{"formula": "rhombohedral LaNiO3", "xc": "HSE", "remark": "doubtful: it includes the strain energy of another functional's geometry", "formation energy [eV atom⁻¹]": -2.4}
{"formula": "Pb2AlNbO6", "sg": "P4/mmm", "xc": "GGA-PBEsol", "Debye temperature from elastic constants [K]": 502.9}
{"formula": "γ-tellurium(IV) oxide", "case": "+3% [010]/[001] shear strain", "xc": "r²SCAN", "mean NN distance [angstrom]": 1.875, "shortest O–neighbor distance in the first coordination shell [angstrom]": 1.855, "maximum distance from O to its first-shell neighbors [angstrom]": 2.083}
{"formula": "YRhPt", "sg": "Imma", "xc": "GGA-PBEsol", "remark": "without LO-TO splitting", "highest phonon wavenumber at q = 0 (without LO–TO splitting) [cm⁻¹]": 265}